Task: estimate the DFT (r2SCAN) result for Ni at the Σ3 (112)[1-10] symmetric tilt grain boundary of bcc Mo (substituted for the most compressed Mo atom, one solute atom per 0.73 nm² of grain boundary) (remark: this method missed its lab check).
Answer: segregation energy relative to a substitutional site in bulk Mo (negative = favorable segregation) 0.00 eV